DFT results

SnPF7 (space group #1) by r2SCAN+rVV10 and r2SCAN (remark: signs depend on the cell's orientation) -> piezoelectric coefficient d11 -33.9 pC/N, piezoelectric coefficient d12 2.8 pC/N, piezoelectric coefficient d13 3.4 pC/N, piezoelectric coefficient d14 3.6 pC/N, piezoelectric coefficient d15 24.8 pC/N, piezoelectric coefficient d16 -21.5 pC/N
AlGaZnSe4 (space group #82) by r²SCAN (remark: signs depend on the cell's orientation) -> piezoelectric coefficient d14 2.2 pC/N, piezoelectric coefficient d15 0.3 pC/N, piezoelectric coefficient d31 -0.2 pC/N, piezoelectric coefficient d36 1.8 pC/N